Ag₂In₂TeS₃ (C2) | r2SCAN+rVV10 | constant-volume specific heat (Cv, 298 K) 0.280 J/(g K)